Q: What does BEEF-vdW give for tetragonal Cs₃(N₃)Se (space group P4̄2₁m) (compare: mixture) (remark: relaxed again to a volume 8% larger than its try's)?
A: The formation energy calculated with the BEEF-vdW functional is -0.535 eV per atom, the BEEF-vdW ensemble standard deviation of the formation energy is 0.104 eV per atom, the spread in the energy relative to the mixture of competing phases is 4 meV per atom and the fraction of the ensemble in which it is lower in energy than the mixture of competing phases is 0.0 %.